Computed values

| Compound | Space group | Theory | Remark | Density of states within about 0.4 eV of the Fermi energy [states/eV per atom] | Spin polarization P close to the Fermi level [%] | Highest spin magnetic moment among all atomic sites [μB] |
|---|---|---|---|---|---|---|
| Mo₂TiVO₈ | Cmmm | DFT (PBEsol) | not the ground state | 0.440 | 14.16 | 0.707 |